Simulation summary

MoTa5 in Cmmm; HSE06; average DOS within approximately ±0.2 eV of the Fermi level 0.810 states/eV per atom
B19 NiTi; vdW-DF-C09 (remark: doubtful: the average over energy may be far from the value at the Fermi level itself, and can even change the other way); average DOS within approximately ±0.2 eV of the Fermi level 0.998 states/eV per atom
AgScSn2 in P4/mmm; r²SCAN; average DOS within approximately ±0.2 eV of the Fermi level 0.453 states/eV per atom; direction-averaged Drude plasma frequency 5.600 eV; in-plane Drude plasma frequency 5.383 eV; Drude plasma energy ħω_p along the c axis 6.011 eV; direction-averaged ρλ 12.87 10⁻¹⁶ Ω m²; resistivity–mean free path product in the basal plane 13.89 10⁻¹⁶ Ω m²
AsGa4N3 in P3m1, uniaxial [1-100] strain of +1.5%; HSE06; average DOS within approximately ±0.2 eV of the Fermi level 0.055 states/eV per atom; strain energy per atom 2.057 meV/atom; uniaxial stress (tension positive) 3.056 GPa